Calculated properties

## F-modified a-InGaZnO4 (O → 2 F, 7.7 per nm²), initially bare, recoil ejection of InF from the surface, kick along the outward normal to the group InF as a whole with ligands that it shared with its neighbours, which has 2 In-O, 3 In-F and 1 F-Zn bonds to the surface and whose In lies 1.78 Å below the highest atom, 1.16 nm² cell at 0 K, one trajectory after a recoil of 9.486 eV, the departing fragment being the kicked atoms with any ligands that hung on them, less any that have broken away
r²SCAN molecular dynamics results
remark: may be off, as the trajectory didn't conserve energy well; a learned potential made the glass
force pulling the departing fragment back (at 157.57 fs): 2.23 eV/Å
force pulling the departing fragment back (at 214.37 fs): 0.53 eV/Å
force pulling the departing fragment back (at 289.99 fs): 1.09 eV/Å

## hcp Ru(0001) / 3 atomic planes of O-terminated rutile RuO2(100) / hcp Ru(0001) junction, from bottom to top, 12:5:12 cell coincidence, strain no more than 3%, close-packed rows aligned
PBEsol results
remark: the same calculation in r2SCAN missed its lab check; an idealized interface; a layer is distorted or partly rebuilt; a lower structure may exist
work of adhesion (between the lower Ru and the RuO2): 3.59 J/m²

## reaction SiH2I2* → SiHI2* + H* on Si-terminated IrSi(011) (axes b < a < c) precovered with 2.5 CH2CHCH2 per nm², 1.57 nm² of surface per periodic cell
RPBE//rev-vdW-DF2 results
remark: it binds differently on the clean surface
energy of the transition state less that on the clean surface, both relative to the gas: 0.87 eV

## am-HfO2 with a surface F concentration of 6.7 at./nm², intact adsorbed NH3, surface concentration Γ = 0.84 nm⁻²
r²SCAN on r²SCAN+rVV10 geometries results
remark: one small patch, and a learned potential made the glass; the surface is metastable, as it has a lower form; a bond of the surface opens
shift of the vacuum level by the adsorbate (relative to the adsorbate-free surface): -0.64 eV

## amorphous Ga-Zn oxide (Ga:Zn = 1:1), O atom (bonded to 2 Ga and 1 Zn; 3.35 Å from the defect) at interstitial H (charge -1; as H on metal; nearest metals Zn at 1.7 Å, Zn at 1.7 Å, Zn at 2.8 Å, Zn at 3.1 Å and Ga at 3.2 Å)
r²SCAN results
remark: not checked against measurements; a learned potential made the glass; usually not the lowest form at this charge; without the cell's charged background, about 0.2 eV higher per unit of positive charge; with the core hole its sign may differ
initial-state O 1s binding-energy shift (relative to its element's mean in the defect-free film): -0.45 eV
initial-state O 1s binding-energy shift (relative to the same atom without the defect): -0.25 eV

## Ru diffusion in fcc Rh (bulk)
r²SCAN results
remark: this method missed its lab check
energy of the substitutional Ru above the most stable state of Ru there: 0.00 eV

## H2* → 2 H* on Al/Co-terminated CoAl(110) at 7.7 CH3 nm⁻² precoverage, 0.91 nm² of surface per periodic cell
RPBE//rev-vdW-DF2 results
reverse activation barrier from the separately adsorbed products: 2.09 eV
energy of the transition state relative to the gas-phase reactant: 1.48 eV

## amorphous In-Zn oxide (In:Zn = 5:1), O atom (bonded to 4 In; 3.95 Å from the defect) at an O vacancy (charge 0; the missing O was bonded to 3 In; nearest metals In at 1.7 Å, In at 1.8 Å, In at 2.1 Å, In at 3.5 Å and In at 3.8 Å)
LAK on r²SCAN geometries results
remark: such values missed their lab check; a learned potential made the glass; it may ionize in a larger cell
quadrupole coupling C_Q of ¹⁷O: 1.56 MHz

## 2H-WSe2:Os (P63/mmc, [Os] = 6.7×10²⁰ cm⁻³, 4.17% of W sites), bulk layered material, dopants in the neutral charge state, periodically repeated, pristine-host r2SCAN+rVV10 cell, C2v (mm2) point symmetry at the dopant site, without SOC
HSE06 on r²SCAN+rVV10 geometries results
remark: not checked against measurements
shift on doping of the lowest level into which the valence band edge splits: -0.103 eV
spectral weight of the lowest level into which the valence band edge splits: 82 %
shift on doping of the second-lowest level into which the valence band edge splits: 0.264 eV
spectral weight of the second-lowest level into which the valence band edge splits: 14 %

## SiI2N(CH3)2(ads) on Mo5Si3(110) with Si termination
rev-vdW-DF2 results
remark: this method missed its lab check; some starts fell apart, so it may be short-lived
formation energy (against CH4(g), NH3(g), SiH4(g), HI(g) and H2(g)): -1.66 eV

## Si, interstitial tantalum (Ta_i), 1 × 10^20 defects per cm^3, each with charge +2 and 3 unpaired electrons, no phonon scattering by free carriers
PBEsol (partly with r²SCAN force constants) + T-matrix and Boltzmann transport results
remark: the same calculation in r2SCAN missed its lab check on dopants that give free carriers; leaves out scattering by the defect's spin or reorientation
mean phonon-defect scattering rate from the force-constant change alone (1 THz): 0.016 ns⁻¹
mean phonon-defect scattering rate from the force-constant change alone (1.5 THz): 0.11 ns⁻¹
mean phonon-defect scattering rate from the force-constant change alone (2 THz): 0.52 ns⁻¹
mean phonon-defect scattering rate from the force-constant change alone (3 THz): 33 ns⁻¹
mean phonon-defect scattering rate from the force-constant change alone (4 THz): 120 ns⁻¹
mean phonon-defect scattering rate from the force-constant change alone (6 THz): 190 ns⁻¹

## (101) surface of α-cristobalite SiO2 with 4.9 Q³ silanols per nm², reaction Zn-O-H* + LaCp3 → Zn-O-La(C5H5)2* + CpH (next cycle's ligand exchange; following O-H* + ZnMe2 → O-ZnMe* + CH4 and then O-ZnMe* + H2O → O-Zn(OH)* + CH4; the grafted Zn is bonded to one O and one OH of the surface), calculated in a cell of 1.63 square nanometers
r²SCAN+rVV10 results
remark: other bonds change too
zero-point correction to the activation barrier (from the adsorbed state): -0.15 eV
zero-point correction to the transition-state energy (relative to the separated reactants): -0.09 eV
zero-point correction to the reaction energy (from the separated reactants to the separated products): 0.00 eV

## monoclinic ZrO2 (P21/c), Hf on Zr's site next to N on O's site, charge 0, spin 1/2, on the O site with 3 Zr at a mean 2.09 Å, about C1 symmetry, nucleus: Hf with 6 O at 2.04 to 2.24 Å and 1 N at 2.11 Å, part of the defect, 2.11 Å from the atom with the most spin
DD-PBE0 on HSE06 geometries results
remark: this charge is never the stable one
net spin on the atom (in its Voronoi cell): -0.002 electrons

## C (Fd-3m), B on C's site next to B on C's site, charge -1, spin 1/2, about D3d symmetry, nucleus: C with 4 C at 1.54 to 1.55 Å, 2.85 Å from the atom with the most spin, mean of 6 alike
r²SCAN on HSE06 geometries results
net spin on the atom (in its Voronoi cell): -0.001 electrons

## Si2Cl6* → SiCl2SiCl3* + Cl* on Co/Si-terminated CoSi(100) with 2.6 preadsorbed CH2CHCH2 per nm², 1.17 nm² of surface per periodic cell
harmonic transition-state theory on optB88-vdW//rev-vdW-DF2 results
remark: the same calculation in rev-vdW-DF2 missed its lab check on clean surfaces' barriers; it may split as it lands; may be too fast, as any rise to the separated fragments isn't counted
log10 of the forward rate constant in s⁻¹ (200 °C): 10.8
log10 of the forward rate constant in s⁻¹ (300 °C): 11.1
log10 of the forward rate constant in s⁻¹ (400 °C): 11.4

## amorphous Ga2O3, O atom (bonded to 3 Ga at 1.83 to 1.91 Å) (the 2nd highest in coupling of 5 such), defect-free, quenched sample 5
r²SCAN with semicore states results
remark: such values missed their lab check; a learned potential made the glass
quadrupole coupling C_Q of ¹⁷O: 6.22 MHz

## the reaction MoH2(cyclo[CCHCHCHCH])(Cp)* → MoH2(Cp)* + cyclo[CCHCHCHCH]* on Mo/N-terminated β-Mo2N(001)
RPBE//rev-vdW-DF2 results
remark: an adsorbate's ring lies on the surface, and has nearly left its metal
activation barrier from the adsorbed reactant: 0.09 eV

## surface step NbF5* + Si* → NbF4* + SiF* on the Si-terminated NbSi2(10-12) surface carrying 13.7 preadsorbed Si per nm², 1.53 nm² of surface per periodic cell
harmonic transition-state theory on rev-vdW-DF2 results
remark: this method missed its lab check on clean surfaces' barriers; a ligand has nearly left the adsorbed molecule; the surface itself rearranges; the layer has a lower arrangement that the search missed; may be too fast, as any rise to the separated fragments isn't counted
log10 of the forward rate constant in s⁻¹ (200 °C, per site at unit coverages): 7.0
log10 of the forward rate constant in s⁻¹ (300 °C, per site at unit coverages): 8.1
log10 of the forward rate constant in s⁻¹ (400 °C, per site at unit coverages): 8.8

## interfacial N dangling bond backed by two Si and one Ga, with H added, in Si3N4 on the polar faces of GaN, Si3N4/GaN interface #1 (Ga-polar, (0001)), 1.3 Å on the amorphous Si3N4 side
HISS results
remark: one site in one model; shallow levels aren't counted; a lower structure may be missing; a form with H as a separate proton is probably lower
stable charge across the gap of GaN: 0.00 e

## entrance-channel complex of the gas-phase In(CH3)Cl2 + Al(CH3)3 → In(CH3)2Cl + Al(CH3)2Cl exchange reaction, calculated as a singlet
ωB97X-D3(BJ) results
Al-Cl distance (bond that the reaction forms): 4.21 Å
Al-Cl Mayer bond order (bond that the reaction forms): 0.00

## second transition structure in the aqueous cleavage of the silicon-silicon bond of Si(SiH3)F2-SiH3 (a cluster model of silicon) by OH⁻, 6 further explicit waters, etchant at 1 mol/L, associative path; at this point: Si-Si breaks
ωB97M-V/SMD//B3LYP-D4 results
remark: the vibrations don't confirm a saddle
Si-Si Wiberg bond order (bond to the leaving group): 0.20
intrinsic atomic orbital charge on the central Si: 1.55 e
intrinsic atomic orbital charge on the leaving Si: -0.23 e

## Nb in place of one Ru atom 0.3 Å below the Ru(10-11) surface
rev-vdW-DF2 results
remark: this method missed its lab check on pure metals
substitution energy (Nb taken from solid Nb, Ru returned to solid Ru): -0.76 eV
segregation energy (from the like site 4.4 Å deep, negative if this site is favored): -0.16 eV

## the reaction (CH3)2NNH2* → N(CH3)2* + NH2* on Mo(110) precovered with 5.3 I per nm², 1.12 nm² cell
harmonic transition-state theory on RPBE//rev-vdW-DF2 results
remark: the barrier may be too high, as the path starts above the reactants' lowest state; the layer rearranges into a higher form than its reference, and a lower one may exist; any barrier to entering the layer is left out; may be too fast, as any rise to the separated fragments isn't counted
log10 of the reaction probability per collision from the gas (300 °C, if the layer doesn't block it): -18.4

## amorphous In-Ga-Zn-O (In:Ga:Zn = 1:1:4), O atom (bonded to 2 In and 2 Zn; 3.67 Å from the defect) at an O vacancy with one H 3.6 Å away (charge -1; as H on metal; the missing O was bonded to 2 In and 2 Zn; the metals nearest to the vacant site are In at 1.8 Å, In at 2.1 Å, Zn at 2.3 Å, Zn at 2.4 Å and In at 3.5 Å)
r²SCAN results
remark: such values missed their lab check; a learned potential made the glass; it may ionize in a larger cell; metals trap two of the electrons, and in HSE06 such forms are almost never as stable as charge +1
quadrupole coupling C_Q of ¹⁷O: 3.37 MHz
field-gradient asymmetry η: 0.72